First-principles data

aluminum [Fm-3m, cubic], brittle cleavage along a (111) sheet of Be solutes occupying Al lattice sites, 3.63 Be per nm² or 1 per 4 primitive cells of the plane, neutral cell, cut between atomic planes 2.30 Å apart by r2SCAN (remark: this method missed its lab check) => change in relaxed work of separation per Be atom (bulk-to-surface segregation energy, negative if embrittling) 0.17 eV, relative change in relaxed cleavage energy compared with the pristine crystal 5.4 %
silicon [Fd-3m, cubic], brittle cleavage along a (111) sheet of Be solutes occupying Si lattice sites, 1.95 Be per nm² or 1 per 4 primitive cells of the plane, neutral cell, cut between atomic planes 2.36 Å apart by r2SCAN+rVV10 on r2SCAN geometries (remark: not checked against measurements; may depend on the slab's thickness; less certain, as the guest may lift the face's reconstruction) => change in relaxed work of separation per Be atom (bulk-to-surface segregation energy, negative if embrittling) -1.83 eV, relative change in relaxed cleavage energy compared with the pristine crystal -17.3 %, relaxed cleavage energy (sum over both faces) 2.73 J/m²